r2SCAN ΔSCF on r2SCAN+rVV10 geometries run on clean monoclinic HfO2(001) slab, C atom (bonded to 2 H, C and S) of intact adsorbed EtSH, coverage 0.95 per nm² (remark: its lab check passed, but had no case like this; the surface is metastable, as it has a lower form; at best metastable, as a reacted form is lower) finished: core-level C 1s binding energy (from the vacuum level of the adsorbate-free surface, calibrated to one measured line) = 291.00 eV
r2SCAN ΔSCF on r2SCAN+rVV10 geometries run on am-Al2O3 with a surface OH concentration of 7.2 per nm², C atom (bonded to 3 H and O) of intact adsorbed MeOH, coverage 0.90 per nm² (remark: one small patch, and a learned potential made the glass; the surface is metastable, as it has a lower form) finished: core-level C 1s binding energy (from the vacuum level of the adsorbate-free surface, calibrated to one measured line) = 292.54 eV
HSE06 ΔSCF on r2SCAN+rVV10 geometries run on am-SiO2 with a surface OH concentration of 4.1 per nm², C atom (bonded to 2 H, C and Al; one of 3 alike) of intact adsorbed AlEt3, coverage 0.69 per nm² (remark: its lab check passed, but had no case like this; one small patch, and a learned potential made the glass; the surface is metastable, as it has a lower form; at best metastable, as a reacted form is lower) finished: core-level C 1s binding energy (from the vacuum level of the adsorbate-free surface, calibrated to one measured line) = 288.43 eV
r2SCAN ΔSCF on r2SCAN+rVV10 geometries run on pristine W(110), C atom (in C8H10O2Ru; bonded to 3 C and Ru; one of 2 alike) of the adsorbed product of the step Ru(dmbd)(CO)3 → Ru(dmbd)(CO)2* + CO* (dmbd = 2,3-dimethylbutadiene), coverage 0.88 per nm² (remark: its lab check passed, but had no case like this; the product may have lower forms; a charge-transfer final state, so the main line may lie higher) finished: core-level C 1s binding energy (from the Fermi level, calibrated to one measured line) = 284.36 eV
r2SCAN ΔSCF on r2SCAN+rVV10 geometries run on bare Ru(0001), C atom (in C6H5S; bonded to H and 2 C, and to Ru of the surface; C-C 1.43 to 1.44 Å, C-surface Ru 2.55 Å; one of 2 alike) of reacted PhSH (split into C6H5S (on Ru) and H (on Ru)), coverage 0.99 per nm² (remark: its lab check passed, but had no case like this; other products may be lower) finished: core-level C 1s binding energy (from the Fermi level, calibrated to one measured line) = 284.50 eV
RPBE ΔSCF on r2SCAN+rVV10 geometries run on pristine Mo(110), C atom (in C2H6N; bonded to 3 H and N; one of 2 alike) of the adsorbed product of the step Ta(NMe2)5 → Ta(NMe2)4* + NMe2*, coverage 0.89 per nm² (remark: its lab check passed, but had no case like this; the product may have lower forms) finished: core-level C 1s binding energy (from the Fermi level, calibrated to one measured line) = 285.58 eV
RPBE ΔSCF on r2SCAN+rVV10 geometries run on Ir(111), with a quarter layer of O in fcc hollows (2×2), C atom (in C4F5; bonded to F and C, and to O of the surface) of reacted hexafluorobutadiene (split into F (on Ir) and C4F5 (on Ir and O)), coverage 0.98 per nm² (remark: its lab check passed, but had no case like this; other products may be lower) finished: core-level C 1s binding energy (from the Fermi level, calibrated to one measured line) = 287.60 eV